Simulation summary

Calculations on K2AuBrCl3 (Amm2) with optB88-vdW (remark: doubtful: a missing or small moment may come from starting with too little spin, or none) yield a density of states within about 0.4 eV of the Fermi energy of 0.324 states/eV per atom. With HSEsol, we obtain for Zr2Sb (P4/nmm) a density of states within about 0.4 eV of the Fermi energy of 0.508 states/eV per atom.